Formula, Space group, Theory, Remark, Sc3RuAg2–Sc3RuLi2 mixing energy (P4/mmm endmembers as reference) [meV/atom]
Sc3RuLiAg, I4/mmm, optB88-vdW, doubtful: it includes the strain energy of another functional's geometry, -36.08